rutile TiO2 with 2 Al for Ti and 1 O vacancy in 16 formula units, lowest arrangement found, (101) film at -1% biaxial strain, space group P1, the ideal rutile cell's axes, single domain at 0 K and fixed strain
functional: r²SCAN+rVV10 with PBEsol's Born charges and ε∞
remark: this method missed its lab check; the rutile cell can't hold a distortion that may lower it; for one orientation of the dopants; the cell is polar, so this may be a frozen ferroelectric's response; undoped rutile TiO2 comes out much too soft
cross-plane relative permittivity ε_r from the D–E chord between ±1 MV/cm: 174
P_ind normal to the film (E = 1 MV/cm, stiffer sense): 14.29 μC/cm2
energy stored per unit volume at a through-thickness field of 1 MV/cm of the stiffer polarity: 5.76 J/cm³

(110)-oriented SrTiO₃/BaTiO₃ perovskite superlattice, 2 and 2 cation planes in turn, stress-free, space group Pc, pseudocubic axes a ≤ b, single domain at 0 K and fixed strain
functional: r²SCAN+rVV10 with PBEsol's Born charges and ε∞
remark: this method missed its lab check; seems to include a switch that may be irreversible; the cell is polar, so this may be a frozen ferroelectric's response; omits the quantum motion that keeps real SrTiO3 non-polar
secant permittivity along the layer normal between ±1 MV/cm: 356
electric-field-induced polarisation along the stacking direction at 1 MV/cm: 31.45 μC/cm2
volumetric energy density on charging to 1 MV cm⁻¹ perpendicular to the layer planes: 6.11 J/cm³

RP-phase Sr₄Ti₃O₁₀, (001) film at +0.5% biaxial strain, space group I4/mmm, the ideal Ruddlesden-Popper cell's axes a ≤ b, single domain at 0 K and fixed strain
functional: r²SCAN+rVV10 with PBEsol's Born charges and ε∞
remark: this method missed its lab check; functionals disagree on whether it's polar
cross-plane relative permittivity ε_r from the D–E chord between ±1 MV/cm: 35.8
induced out-of-plane polarisation at a field of 1 MV/cm: 3.08 μC/cm2
dielectric energy storage density under a field of 1 MV/cm perpendicular to the film: 1.54 J/cm³

rutile TiO2 with 1 Hf for Ti in 8 formula units, (110) film clamped to the lattice of SnO2, space group Cm, the ideal rutile cell's axes a ≤ b, single domain at 0 K and fixed strain
functional: r²SCAN+rVV10 with PBEsol's Born charges and ε∞
remark: this method missed its lab check; functionals give different space groups; for one orientation of the dopants; the cell is polar, so this may be a frozen ferroelectric's response; undoped rutile TiO2 comes out much too soft
cross-plane relative permittivity ε_r from the D–E chord between ±1 MV/cm: 83.0
induced out-of-plane polarisation at a field of 1 MV/cm: 7.26 μC/cm2
dielectric energy storage density under a field of 1 MV/cm perpendicular to the film: 3.32 J/cm³

perovskite CaTiO₃ with 1 Y and 1 Ta both substituting for Ti per 8 formula units, lowest arrangement found, stress-free, space group P1, pseudocubic axes a ≤ b ≤ c, single domain at 0 K and fixed strain
functional: r²SCAN+rVV10 with PBEsol's Born charges and ε∞
remark: this method missed its lab check; the cell is polar, so this may be a frozen ferroelectric's response; r2SCAN+rVV10 overestimates undoped CaTiO3's permittivity
ΔD/(ε_0 ΔE) along b between E = ±1 MV/cm: 142
ΔP_b at 1 MV/cm (stiffer polarity): 12.37 μC/cm2
energy-storage density W at E = 1 MV/cm (E ∥ b, stiffer polarity): 5.58 J/cm³
induced polarization along b at 1 MV/cm for the field polarity with the larger response: 12.59 μC/cm2
energy storage density at 1 MV/cm along b, in the softer direction: 4.39 J/cm³

rutile TiO₂ with 1 Ti replaced by Si in a supercell of 8 formula units, (110) film clamped to the lattice of SnO2, space group P1, the ideal rutile cell's axes a ≤ b, single domain at 0 K and fixed strain
functional: r²SCAN+rVV10 with PBEsol's Born charges and ε∞
remark: this method missed its lab check; for one orientation of the dopants; the cell is polar, so this may be a frozen ferroelectric's response; undoped rutile TiO2 comes out much too soft
cross-plane relative permittivity ε_r from the D–E chord between ±1 MV/cm: 37.1
P_ind normal to the film (E = 1 MV/cm, stiffer sense): 3.14 μC/cm2
energy stored per unit volume at a through-thickness field of 1 MV/cm of the stiffer polarity: 1.56 J/cm³

perovskite SrTiO₃ with 1 Ca substituting for Ti and 1 O vacancy per 4 formula units, lowest arrangement found, stress-free, space group Cm, pseudocubic axes a ≤ b ≤ c, single domain at 0 K and fixed strain
functional: r²SCAN+rVV10 with PBEsol's Born charges and ε∞
remark: this method missed its lab check; the perovskite cell is partly reconstructed; the cell is polar, so this may be a frozen ferroelectric's response; omits the quantum motion that keeps real SrTiO3 non-polar
ΔD/(ε_0 ΔE) along b between E = ±1 MV/cm: 50.5
ΔP_b at 1 MV/cm (stiffer polarity): 4.19 μC/cm2
energy-storage density W at E = 1 MV/cm (E ∥ b, stiffer polarity): 2.03 J/cm³
induced polarization along b at 1 MV/cm for the field polarity with the larger response: 4.57 μC/cm2
energy storage density at 1 MV/cm along b, in the softer direction: 2.26 J/cm³

Sr₃Ti₂O₇ in the Ruddlesden-Popper structure with 1 substitutional Ca on the Sr sublattice per 2-formula-unit cell, stress-free, space group P1, the ideal Ruddlesden-Popper cell's axes a ≤ b, single domain at 0 K and fixed strain
functional: DFT (LDA)
remark: the same calculation in r2SCAN+rVV10 missed its lab check; the cell is polar, so this may be a frozen ferroelectric's response
dielectric constant along a between fields of ±1 MV/cm: 100
dielectric polarisation induced along a by a 1 MV cm⁻¹ field in the lower-permittivity sense: 8.34 μC/cm2
volumetric energy density on charging to 1 MV cm⁻¹ in the dielectrically stiffer sense along a: 3.87 J/cm³
field-induced polarization along a at 1 MV/cm (softer sense): 9.28 μC/cm2
energy storage density at 1 MV/cm along the a axis, in the softer sense: 4.43 J/cm³

TiO₂ (anatase, 8 f.u.) with B on 1 of the Ti sites and F on 1 of the O sites, lowest arrangement found, stress-free, space group P1, the ideal anatase cell's axes a ≤ b, single domain at 0 K and fixed strain
functional: r²SCAN+rVV10 with PBEsol's Born charges and ε∞
remark: this method missed its lab check; the cell is polar, so this may be a frozen ferroelectric's response
dielectric constant along a between fields of ±1 MV/cm: 46.9
dielectric polarisation induced along a by a 1 MV cm⁻¹ field in the lower-permittivity sense: 3.97 μC/cm2
volumetric energy density on charging to 1 MV cm⁻¹ in the dielectrically stiffer sense along a: 1.95 J/cm³
field-induced polarization along a at 1 MV/cm (softer sense): 4.17 μC/cm2
energy storage density at 1 MV/cm along the a axis, in the softer sense: 2.09 J/cm³

perovskite cell of 4 SrTiO₃ units with 1 of its titanium atoms replaced by hafnium, (111) film at +2% biaxial strain, space group P1, pseudocubic axes a ≤ b ≤ c, single domain at 0 K and fixed strain
functional: r²SCAN+rVV10 with PBEsol's Born charges and ε∞
remark: this method missed its lab check; for one orientation of the dopants; the cell is polar, so this may be a frozen ferroelectric's response; omits the quantum motion that keeps real SrTiO3 non-polar
cross-plane relative permittivity ε_r from the D–E chord between ±1 MV/cm: 67.0
P_ind normal to the film (E = 1 MV/cm, stiffer sense): 5.78 μC/cm2
energy stored per unit volume at a through-thickness field of 1 MV/cm of the stiffer polarity: 2.94 J/cm³

perovskite cell of 8 SrTiO₃ units with 6 of its titanium atoms replaced by hafnium, one quasi-random cell, stress-free, space group P21, pseudocubic axes a ≤ b ≤ c, single domain at 0 K and fixed strain
functional: DFT-PBEsol
remark: not checked against measurements; the cell is polar, so this may be a frozen ferroelectric's response; omits the quantum motion that keeps real SrTiO3 non-polar
dielectric constant along a between fields of ±1 MV/cm: 47.9
electric-field-induced polarisation in the a direction at 1 MV/cm: 4.16 μC/cm2
stored energy density at 1 MV/cm along a: 2.06 J/cm³

rutile TiO₂ with 1 Ti replaced by Si in a supercell of 16 formula units, stress-free, space group Fmm2, the ideal rutile cell's axes a ≤ b, single domain at 0 K and fixed strain
functional: DFT-PBEsol
remark: the same calculation in r2SCAN+rVV10 missed its lab check; functionals disagree on whether it's polar; seems to include a switch that may be irreversible; the cell is polar, so this may be a frozen ferroelectric's response; undoped rutile TiO2 comes out much too soft
ε_r along c between E = −1 and +1 MV/cm: 270
P(1 MV/cm) − P(0) along c in the stiffer sense: 19.15 μC/cm2
stored energy density at 1 MV/cm along c (stiffer field polarity): 7.99 J/cm³
electric polarisation induced by a 1 MV/cm field in the more polarisable sense of the c axis: 28.56 μC/cm2
dielectric energy storage density at 1 MV/cm along the more polarizable of the +c and −c directions: 8.04 J/cm³

(001)-oriented SrTiO₃/BaTiO₃ perovskite superlattice, 1 and 3 cation planes in turn, stress-free, space group Cm, pseudocubic axes a ≤ b, single domain at 0 K and fixed strain
functional: DFT (LDA)
remark: the same calculation in r2SCAN+rVV10 missed its lab check; seems to include a switch that may be irreversible; the cell is polar, so this may be a frozen ferroelectric's response; omits the quantum motion that keeps real SrTiO3 non-polar
secant permittivity along the layer normal between ±1 MV/cm: 252
polarization induced by 1 MV/cm (normal to the layers, in the stiffer sense): 7.50 μC/cm²
energy density stored at 1 MV/cm (normal to the layers, in the stiffer sense): 3.26 J/cm³
polarization induced by 1 MV/cm (normal to the layers, in the softer sense): 36.97 μC/cm²
energy density stored at 1 MV/cm (normal to the layers, in the softer sense): 2.90 J/cm³

anatase TiO2 with 1 Mg for Ti and 1 O vacancy in 12 formula units, lowest arrangement found, stress-free, space group P1, the ideal anatase cell's axes a ≤ b, single domain at 0 K and fixed strain
functional: r²SCAN+rVV10 with PBEsol's Born charges and ε∞
remark: this method missed its lab check
dielectric constant along a between fields of ±1 MV/cm: 41.8
dielectric polarisation induced along a by a 1 MV cm⁻¹ field in the lower-permittivity sense: 3.56 μC/cm2
volumetric energy density on charging to 1 MV cm⁻¹ in the dielectrically stiffer sense along a: 1.76 J/cm³
field-induced polarization along a at 1 MV/cm (softer sense): 3.67 μC/cm2
energy storage density at 1 MV/cm along the a axis, in the softer sense: 1.84 J/cm³

rock-salt MgO with 1 Be for Mg in 16 formula units, (001) film clamped to the lattice of NbN, space group Cm, pseudocubic axes a ≤ b, single domain at 0 K and fixed strain
functional: r²SCAN+rVV10 with PBEsol's Born charges and ε∞
remark: not checked against measurements; r2SCAN+rVV10 misses the rise in permittivity seen in real (Be,Mg)O films
cross-plane relative permittivity ε_r from the D–E chord between ±1 MV/cm: 7.26
P_ind normal to the film (E = 1 MV/cm, stiffer sense): 0.55 μC/cm2
energy stored per unit volume at a through-thickness field of 1 MV/cm of the stiffer polarity: 0.28 J/cm³

anatase TiO2 with 2 Gd for Ti and 1 O vacancy in 16 formula units, lowest arrangement found, stress-free, space group P1, the ideal anatase cell's axes a ≤ b, single domain at 0 K and fixed strain
functional: r²SCAN+rVV10 with PBEsol's Born charges and ε∞
remark: this method missed its lab check; the anatase cell is probably only metastable; seems to include a switch that may be irreversible; the cell is polar, so this may be a frozen ferroelectric's response
ΔD/(ε_0 ΔE) along b between E = ±1 MV/cm: 75.0
ΔP_b at 1 MV/cm (stiffer polarity): 3.96 μC/cm2
energy-storage density W at E = 1 MV/cm (E ∥ b, stiffer polarity): 1.93 J/cm³
induced polarization along b at 1 MV/cm for the field polarity with the larger response: 9.14 μC/cm2
energy storage density at 1 MV/cm along b, in the softer direction: 2.23 J/cm³

perovskite SrTiO₃ with 1 Al and 1 Ta both substituting for Ti per 8 formula units, lowest arrangement found, stress-free, space group Pm, pseudocubic axes a ≤ b ≤ c, single domain at 0 K and fixed strain
functional: DFT (LDA)
remark: the same calculation in r2SCAN+rVV10 missed its lab check; the cell is polar, so this may be a frozen ferroelectric's response; omits the quantum motion that keeps real SrTiO3 non-polar
ε_r along c between E = −1 and +1 MV/cm: 126
polarization change ΔP along c under an applied field of 1 MV/cm: 11.03 μC/cm2
energy stored per unit volume in a 1 MV/cm field parallel to c: 4.61 J/cm³

rock-salt MgO, (001) film at 0% biaxial strain, space group Fm-3m, pseudocubic axes a ≤ b, single domain at 0 K and fixed strain
functional: r²SCAN+rVV10 with PBEsol's Born charges and ε∞
remark: not checked against measurements; r2SCAN+rVV10 misses the rise in permittivity seen in real (Be,Mg)O films
cross-plane relative permittivity ε_r from the D–E chord between ±1 MV/cm: 9.41
induced out-of-plane polarisation at a field of 1 MV/cm: 0.74 μC/cm2
dielectric energy storage density under a field of 1 MV/cm perpendicular to the film: 0.37 J/cm³

rutile TiO2 with 2 Al for Ti and 1 O vacancy in 8 formula units, lowest arrangement found, (110) film strained 50% of the way to the lattice of IrO2, space group Cm, the ideal rutile cell's axes a ≤ b, single domain at 0 K and fixed strain
functional: DFT (LDA)
remark: the same calculation in r2SCAN+rVV10 missed its lab check; undoped rutile TiO2 comes out much too soft
cross-plane relative permittivity ε_r from the D–E chord between ±1 MV/cm: 35.8
P_ind normal to the film (E = 1 MV/cm, stiffer sense): 2.86 μC/cm2
energy stored per unit volume at a through-thickness field of 1 MV/cm of the stiffer polarity: 1.40 J/cm³

TiO₂ (anatase, 8 f.u.) with P on 1 of the Ti sites and N on 1 of the O sites, lowest arrangement found, stress-free, space group P1, the ideal anatase cell's axes a ≤ b, single domain at 0 K and fixed strain
functional: DFT (LDA)
remark: the same calculation in r2SCAN+rVV10 missed its lab check; the cell is polar, so this may be a frozen ferroelectric's response
ΔD/(ε_0 ΔE) along b between E = ±1 MV/cm: 48.6
ΔP_b at 1 MV/cm (stiffer polarity): 3.99 μC/cm2
energy-storage density W at E = 1 MV/cm (E ∥ b, stiffer polarity): 1.92 J/cm³
induced polarization along b at 1 MV/cm for the field polarity with the larger response: 4.43 μC/cm2
energy storage density at 1 MV/cm along b, in the softer direction: 2.19 J/cm³

perovskite SrTiO3 with 1 Ga for Ti and 1 F for O in 8 formula units, lowest arrangement found, stress-free, space group Pm, pseudocubic axes a ≤ b ≤ c, single domain at 0 K and fixed strain
functional: DFT-PBEsol
remark: the same calculation in r2SCAN+rVV10 missed its lab check; the cell is polar, so this may be a frozen ferroelectric's response; its symmetry isn't settled; omits the quantum motion that keeps real SrTiO3 non-polar
ΔD/(ε_0 ΔE) along b between E = ±1 MV/cm: 156
P(1 MV/cm) − P(0) along b: 13.74 μC/cm2
ESD at 1 MV/cm along b: 5.48 J/cm³

anatase TiO₂ supercell of 16 formula units with 1 Ti replaced by Ga and 1 H added interstitially, lowest arrangement found, stress-free, space group P1, the ideal anatase cell's axes a ≤ b, single domain at 0 K and fixed strain
functional: DFT-PBEsol
remark: the same calculation in r2SCAN+rVV10 missed its lab check
ΔD/(ε_0 ΔE) along b between E = ±1 MV/cm: 58.7
ΔP_b at 1 MV/cm (stiffer polarity): 5.07 μC/cm2
energy-storage density W at E = 1 MV/cm (E ∥ b, stiffer polarity): 2.51 J/cm³
induced polarization along b at 1 MV/cm for the field polarity with the larger response: 5.16 μC/cm2
energy storage density at 1 MV/cm along b, in the softer direction: 2.57 J/cm³

rock-salt MgO with 4 Sr for Mg in 16 formula units, one quasi-random cell, stress-free, space group Cm, pseudocubic axes a ≤ b ≤ c, single domain at 0 K and fixed strain
functional: DFT-PBEsol
remark: not checked against measurements; the cell is polar, so this may be a frozen ferroelectric's response; its symmetry isn't settled; r2SCAN+rVV10 misses the rise in permittivity seen in real (Be,Mg)O films
ΔD/(ε_0 ΔE) along b between E = ±1 MV/cm: 50.6
ΔP_b at 1 MV/cm (stiffer polarity): 3.98 μC/cm2
energy-storage density W at E = 1 MV/cm (E ∥ b, stiffer polarity): 1.46 J/cm³
induced polarization along b at 1 MV/cm for the field polarity with the larger response: 4.81 μC/cm2
energy storage density at 1 MV/cm along b, in the softer direction: 1.83 J/cm³

perovskite cell of 8 BaTiO₃ units with 3 of its titanium atoms replaced by tin, one quasi-random cell, stress-free, space group Cm, pseudocubic axes a ≤ b ≤ c, single domain at 0 K and fixed strain
functional: r²SCAN+rVV10 with PBEsol's Born charges and ε∞
remark: this method missed its lab check
dielectric constant along a between fields of ±1 MV/cm: 29.7
dielectric polarisation induced along a by a 1 MV cm⁻¹ field in the lower-permittivity sense: 2.45 μC/cm2
volumetric energy density on charging to 1 MV cm⁻¹ in the dielectrically stiffer sense along a: 1.21 J/cm³
field-induced polarization along a at 1 MV/cm (softer sense): 2.63 μC/cm2
energy storage density at 1 MV/cm along the a axis, in the softer sense: 1.34 J/cm³